Calculations on a vacant Si site complexed with H at an interstitial site in 4H-SiC (on the hexagonal site of Si, net spin 1 μB at charge 0 and 2 μB at charge -1) with DFT (r2SCAN) (remark: may be a broken-symmetry spin state; the spin is unsure; such energies were too low in their lab check) yield a vertical emission energy if radiative (electron capture at charge 0) of 1.31 eV, a vertical photoionization energy (electron release from charge -1) of 1.81 eV, a vertical emission energy if radiative (hole capture at charge -1) of 0.80 eV and a vertical photoionization energy (hole release from charge 0) of 1.30 eV.
With HSE06-D3(BJ)//r2SCAN+rVV10, we obtain for the etch step (*Ge)2(*GeH)Ge• + NF3(g) → (*Ge)2(*GeH)GeF + NF2(g) (the dangling bond taking F from NF3) on H-terminated Ge(100)-(2×1) (one H per dimer atom) (1.28 nm² cell) (remark: not checked against measurements) an adsorption energy before reaction (negative if bound) of -0.13 eV, a reaction energy (from the separated reactants to the separated products) of -2.27 eV, a reaction energy (from the separated reactants to the adsorbed products, before desorption) of -2.40 eV and a desorption energy of the gaseous product of 0.13 eV.
With PBE0-D3(BJ) on r2SCAN+rVV10 geometries, we obtain for one He atom in La₂Si₂O₇ in non-crystalline form (at one cell's bottleneck, in a ring of 3 La, 1 Si and 4 O atoms, centred 1.54 Å from the nearest atom of the undisturbed glass, closest contact He to O 2.30 Å) (remark: not checked against measurements; a learned potential made the glass; bonds of the glass change) a barrier to permeation (highest point of the easiest path through the glass, relative to the free gas) of 0.96 eV and a barrier to diffusion (highest point of the easiest path through the glass, relative to the lowest site) of 1.01 eV.
Calculations on a surface Si atom (bonded to 3 Si, and to N of the adsorbate; 2.7 Å below the adsorbate-free surface's top heavy atom; one of 2 alike) beside reacted NF3 (split into N (on Si) and 3 × F (on Si)) on F-terminated Si(100)-(2×1) (one F per dimer atom) (coverage 0.85 per nm²) with r2SCAN+rVV10 (remark: other products may be lower) yield a shortest bond length Si-Si of 2.36 Å, a longest bond length Si-Si of 2.44 Å and a bond length Si-N (to the adsorbate) of 1.81 Å.
Calculations on La on Zr's site in HfZrO4 in Pc (net spin 2 μB at charge +1 and 1 μB at charge 0) with r2SCAN + one-dimensional multiphonon theory with HSE06 coupling (remark: the same atoms are lower as another defect; one charge would lose its carrier to a band; the host also self-traps holes; from an extrapolated curve; such values missed their lab check badly, and real capture can be far faster) yield a direct multiphonon capture cross-section at 300 K (hole capture at charge 0) of 6.2e-18 cm².
With r2SCAN with HSE06 band edges, we obtain for Hf substituting for Zn in Zn₃MgSe₄ in P4̄3m (an ordered alloy) (remark: spin-orbit coupling matters here, and is left out; less sure for a partly filled d or f shell; the host's gap may be too narrow) a transition level above valence band (+2/+1) of 1.86 eV, a transition level below conduction band (+2/+1) of 0.78 eV, a transition level above valence band (+1/0) of 2.55 eV and a transition level below conduction band (+1/0) of 0.09 eV.
With DFT (r2SCAN), we obtain for P substituting for Rh at the coincidence interface of RhAl(110) with O-terminated α-quartz SiO2(0001) (one solute atom per 1.25 nm², matched at 10:6 surface cells, rotated by 0°, SiO2 strained by 0.9% and -1.1%) (remark: this method missed its lab check; an idealized interface, with no sites tried inside the SiO2; the partner has distorted; a lower, rearranged form isn't counted; the conductor would break within itself first; the fracture surfaces are metastable; the bare oxygen-rich face may have a lower form) a Rice-Wang change in the work of separation per solute atom (negative if embrittling) (solute on the RhAl fracture surface) of 1.84 eV and a change in the work of separation per area (solute on the RhAl fracture surface) of 0.23 J/m².
Calculations on the second intermediate in the aqueous cleavage of the Si-O bond of Si(OH)F2-OSiH3 (a cluster model of SiO2) by OH⁻ (4 further explicit waters, etchant at 1 mol/L, associative path; at this point: adduct) with B3LYP-D4/C-PCM yield a Si-O distance (bond to the leaving group) of 1.688 Å.
Calculations on the reaction N-Si(SiCl3)Cl2* + NH2 → N-Si(SiCl3)Cl(NH2)* + Cl (ligand's substitution by a radical; following N-H* + Si2Cl6 → N-Si(SiCl3)Cl2* + HCl; the grafted Si is bonded to one NH of the surface; SiCl3 = trichlorosilyl) on β-phase Si₃N₄(0001) at coverages of 6.0 NH₂ nm⁻² and 6.0 NH nm⁻² (1.50 nm² cell) with transition-state theory on HSE06-D3(BJ)//r2SCAN+rVV10 with a CCSD(T) cluster correction (remark: not checked against measurements; a barrierless path may exist) yield a log10 of the rate of crossing the barrier in s⁻¹ (from the gas at 1 Torr, per free site, 100 °C) of -3.6, a log10 of the rate of crossing the barrier in s⁻¹ (from the gas at 1 Torr, per free site, 200 °C) of -2.5, a log10 of the rate of crossing the barrier in s⁻¹ (from the gas at 1 Torr, per free site, 300 °C) of -1.7, a log10 of the rate of crossing the barrier in s⁻¹ (from the gas at 1 Torr, per free site, 400 °C) of -1.1, a log10 of the rate constant of crossing the barrier in s⁻¹ (from the start of the path, 100 °C) of 4.1 and a log10 of the rate constant of crossing the barrier in s⁻¹ (from the start of the path, 200 °C) of 5.6.
Calculations on the aqueous equilibrium [Mn(C6H5O2)(H2O)4]⁺ ⇌ [Mn(C6H4O2)(H2O)4] + H⁺ (ligand, in any protonation state: catecholate) with ωB97M-V/C-PCM//B3LYP-D4 with no outer waters and a literature proton hydration energy (remark: the same calculation in ωB97M-V/SMD missed its lab check) yield a pKa at 25 °C of 7.9.
With HSE06-D3(BJ)//r2SCAN+rVV10 with a ωB97M-V cluster correction, we obtain for the reaction O-Si(SiCl3)Cl2* + N2H4 → O-Si(SiCl3)Cl(NHNH2)* + HCl (co-reactant's ligand exchange; following O-H* + Si2Cl6 → O-Si(SiCl3)Cl2* + HCl; the grafted Si is bonded to one O of the surface; SiCl3 = trichlorosilyl) on α-cristobalite SiO₂(101) slab with 4.9 single Si–OH groups per square nanometer of surface (1.63 nm² cell) (remark: not checked against measurements) an adsorption energy before reaction (negative if bound) of -1.00 eV, a reaction energy (from the separated reactants to the separated products) of 0.02 eV, a reaction energy (from the separated reactants to the adsorbed products, before desorption) of -0.22 eV and a desorption energy of the gaseous product of 0.25 eV.
With ωB97X-D3(BJ), we obtain for the transition state of the gas-phase reaction Hf(MeCp)2(CH3)2 + SiH(NH2)3 → HfH(MeCp)2(CH3) + Si(CH3)(NH2)3 (singlet path; second reactant: a molecular model of a hydride on nitride; surface modeled: silicon nitride) a magnitude of the imaginary frequency of 76 cm-1, a Hf-Si distance (additional bond between the two reactants) of 3.24 Å, a Hf-Si Mayer bond order (additional bond between the two reactants) of 0.26 and a total Hirshfeld charge on the first reactant's atoms of 0.19 e.
Calculations on Cr substituting for La in hexagonal La₂O₃ (net spin 3 μB at charge 0 and 4 μB at charge -1) with DFT (r2SCAN) yield a mass-weighted displacement ΔQ between the charge states (0/-1) of 9.09 amu^½ Å and a largest displacement of an atom between the charge states (0/-1) of 0.90 Å.
With DFT-PBEsol, we obtain for o-HfO₂ (Pca2_1) anion-doped with S on 1.56% of the anion sublattice (stress-free, Hf32O63S cell, single domain, axis 1 the long one and 3 along the polarization as counted from fluorite) (remark: not checked against measurements) an elastic constant C11 of 387 GPa, an elastic constant C22 of 385 GPa, an elastic constant C33 of 372 GPa, an elastic constant C23 of 129 GPa, an elastic constant C13 of 115 GPa and an elastic constant C12 of 155 GPa.
Calculations on an O atom (bonded to 3 In and 1 Zn; 3.25 Å from the defect) at an O vacancy holding one H (charge +1; as H on metal; the missing O was bonded to 3 In; nearest metals In at 2.0 Å, In at 2.3 Å, In at 3.4 Å, In at 3.6 Å and In at 3.8 Å) in amorphous ternary oxide containing indium and zinc in a mole ratio of 2 to 1 with LAK on r2SCAN geometries (remark: such values missed their lab check; a learned potential made the glass) yield a quadrupole coupling C_Q of ¹⁷O of 3.23 MHz.
Calculations on a surface Rh atom (bonded to 9 Rh, and to Cl of the adsorbate; level with the adsorbate-free surface's top heavy atom; one of 6 alike) beside reacted WOCl4 (split into Cl2OW (on Rh) and 2 × Cl (on Rh)) on clean Rh(111) (coverage 1.01 per nm²) with r2SCAN on r2SCAN+rVV10 geometries (remark: other products may be lower) yield a Bader charge of Rh (ground state) of 0.09 e, a Bader charge of Rh (with the core hole, counting its charge) of -0.04 e and a range of the initial-state Rh 3d5/2 shifts over the like atoms (highest less lowest) of 0.12 eV.